A gain peak (mostly the O-H stretch of hydrogen-bonded OH bonded to Si) in the infrared difference spectrum (after less before, reacting groups only, field normal to the surface, 20 cm-1 line width) of the step O-H* + SiPh(OMe)3 → O-SiPh(OMe)2* + MeOH on amorphous SiO$_2$ surface with 4.1 OH groups per nm² (lateral cell size 1.5 nm²) was studied in r2SCAN+rVV10 (remark: not checked against measurements; one small patch, and a learned potential made the glass; the product may have lower forms), where its per-cell gain in infrared absorption intensity, given as that of one equally tall line equals 190 km/mol.
NH2NH adsorbed on Ru(0001) precovered with 1.3 PhEt per nm² (1.59 nm² cell, PhEt: ethylbenzene) was studied in optB88-vdW//rev-vdW-DF2 (remark: the same calculation in rev-vdW-DF2 missed its lab check on clean surfaces; the clean surface's cell may differ in width), where its adsorption energy difference from the bare surface (positive if weaker) equals 0.31 eV.
the gas-phase reaction SiH3Br → SiH2 + HBr was studied in PBE0-D3(BJ)//ωB97M-V (remark: the same calculation in ωB97M-V missed its lab check on main-group barriers; the saddle lies below the separated products), where its enthalpy of activation at 298 K for a single step equals 282.0 kJ mol⁻¹.
An O atom (bonded to 3 In and 1 Ga; 3.91 Å from the defect) at interstitial H (charge +1; as a hydroxyl; nearest metals In at 2.6 Å, In at 2.7 Å, In at 2.8 Å, Ga at 2.8 Å and Zn at 2.9 Å) in amorphous InGaZnO$_4$ generated with a cooling rate of 270 K/ps was studied in r2SCAN (remark: not checked against measurements; a learned potential made the glass; includes a lasting rearrangement of the glass; without the cell's charged background, about 0.2 eV higher per unit of positive charge; with the core hole its sign may differ), where its O 1s binding energy shift in the initial-state approximation, relative to the O mean in the pristine film equals 0.24 eV and its O 1s BE shift (initial state only, same atom, defective minus pristine) equals -0.06 eV.